## ZnInSb (#62)
r²SCAN+rVV10 results
electronic DOS at the Fermi energy: 0.081 per eV per atom

## SrCaZn2 (#225)
r2SCAN results
electronic DOS at the Fermi energy: 0.70 per eV per atom

## La3CuGa3 (#12)
r2SCAN results
electronic DOS at the Fermi energy: 0.55 per eV per atom

## Sr3Ag4Zn4 (#71)
r2SCAN results
electronic DOS at the Fermi energy: 0.52 per eV per atom

## NiSn (#191)
r2SCAN results
electronic DOS at the Fermi energy: 0.61 per eV per atom

## BaAg5Sn2 (#71)
r2SCAN results
electronic DOS at the Fermi energy: 0.35 per eV per atom

## Ba4Pd3Zn (#25)
r2SCAN results
electronic DOS at the Fermi energy: 0.57 per eV per atom

## Hf4AgAuN2 (#38)
r2SCAN results
electronic DOS at the Fermi energy: 0.27 per eV per atom

## CrRhAsO6 (P-31c)
r²SCAN+U results
electronic DOS at the Fermi energy: 0.39 per eV per atom

## Pt6Bi2As (#12)
r2SCAN results
electronic DOS at the Fermi energy: 0.66 per eV per atom

## Sc4Mg3In (#166)
r2SCAN results
electronic DOS at the Fermi energy: 0.96 per eV per atom

## BaMn3As3 (#176)
r2SCAN results
electronic DOS at the Fermi energy: 0.18 per eV per atom